{"formula": "Zn2Ru5Se10S2", "sg": "Pca21", "xc": "r2SCAN meta-GGA", "G [GPa]": 82, "Young's modulus [GPa]": 202}
{"formula": "SmI2Br", "sg": "C2/m", "xc": "r2SCAN+rVV10", "remark": "4f moments left out", "net spin moment [μB per atom]": 0.0}